With r2SCAN+rVV10, we obtain for a substrate-free HfO2 film with a thickness of 6 cation layers, cut parallel to the (010) plane of the polar Pca21 crystal (polar axis c, 2×1 cell, bare, doped with 1 Ti for Hf per 53 Å² cell, dopants in the outermost cation layer at the face with the higher vacuum level before doping) (remark: this method missed its lab check) a segregation energy from the film's middle (negative if favorable) of -0.781 eV per Ti.

Calculations on an unsupported (001) nanosheet comprising 6 cationic layers of antipolar Pbca-Hf0.5Zr0.5O2 (indexed on a 10.0 × 5.2 × 5.1 Å cell, Hf and Zr in alternate planes, bare, doped with 1 Ti for Hf per 53 Å² cell, dopants in the second cation layer) with one-shot HSE06 on r2SCAN+rVV10 orbitals and geometries (remark: the same calculation in r2SCAN+rVV10 missed its lab check; includes a lasting rearrangement of the host) yield a segregation energy from the film's middle (negative if favorable) of -0.250 eV per Ti.